1. Li$_2$NaSb(110) surface (Fm$\bar{3}$m, cubic), 16.7 Å film: DFT-PBEsol surface energy σ 0.55 J m⁻²
2. Rh$_6$TiHf$_3$Y$_2$ (I4mm, tetragonal): DFT-PBEsol E$_f$ -0.83 eV/atom
3. Ni2SnSb (Pmmn), As substituting for Sb, 1 in 8: vdW-DF2 electronic density of states near the Fermi level (within about 0.4 eV) 0.500 states/eV per atom
4. Sn$_4$Si$_4$C$_3$Ge$_5$ (P1, triclinic), Ga replacing Si (site 1 of 4), 1 in 8: DFT-PBEsol (remark: doubtful: it relaxed to a cell whose proportions differ from the given one's by over 8%) electronic density of states near the Fermi level (within about 0.4 eV) 0.110 states/eV per atom
5. Ga$_2$Rh$_3$La (P6/mmm, hexagonal), neutral C in an interstitial position, 36-atom cell, from the pure elements: PET-OMAD-S (machine-learned potential) formation enthalpy 1.29 eV
6. Sc4InS2 (P21/m), I substituting for S, 1 in 8: DFT-r2SCAN electronic density of states near the Fermi level (within about 0.4 eV) 0.630 states/eV per atom
7. Cu$_2$Ag$_2$Co$_3$(100) surface (I4mm, tetragonal), 4.0 Å film: DFT-PBEsol calculated E$_g$ 0.00 eV
8. YPdAs, (100) film, about 14 Å thick (on the ordered crystal's own axes), with Lu for the outermost Y: DFT-PBEsol average nearest-neighbor distance 2.648 Å, separation of the outermost nuclei along the surface normal 12.87 Å, d$_{NN}$ between a substituted site and the rest of the film 2.643 Å
9. In8P3Sb5 (Cm): DFT-PBEsol calculated HOMO-LUMO gap 0.021 eV
10. C14 Co$_2$Ta, Mo replacing Ta, 1 in 12: DFT-HSE06 electronic density of states near the Fermi level (within about 0.4 eV) 0.418 states/eV per atom, degree of spin polarisation around E$_F$ 26.46 %, net magnetic moment of the simulation cell (spin only) 51.72 μ_B, largest on-site spin moment 2.183 μ_B
11. AgAu$_4$Pt(010) surface (Cmc2$_1$, orthorhombic), 22.1 Å film: DFT-HSE06 (remark: doubtful: it includes the strain energy of another functional's geometry) surface energy σ 1.05 J m⁻²
12. Ni$_5$Cr(110) surface (P4/mmm, tetragonal), 8.6 Å film: DFT-PBEsol (remark: doubtful) electron work function 4.91 eV
13. MgSc6Cu5 (Cmmm), (010) surface, 13.8 Å film: DFT-HSE06 electron work function 3.55 eV
14. ICl (Cm, monoclinic): r2SCAN+D3(BJ) calculated maximum gap around the Fermi energy 2.111 eV, calculated HOMO-LUMO gap 2.111 eV
15. Ga2TeSe4 (I4/m): DFT-PBEsol static dielectric constant κ 18.9
16. TlGeVCl$_6$ (P312, trigonal): r2SCANh (remark: doubtful) calculated maximum gap around the Fermi energy 1.372 eV